| Formula | Symmetry | System | Functional | Calculated minimum direct band gap [eV] | observed |
|---|---|---|---|---|---|
| HfZrS2Se2 | Cm | sheet, 1 layer | HSE06@PBE | 1.664 | - |
| rock-salt MgSe (110) | Fm3̄m, no. 225 | 7.8 Å slab | DFT-PBE | 1.321 | bulk MgSe (zinc blende, F-43m): band gap 4.05 eV (300 K) |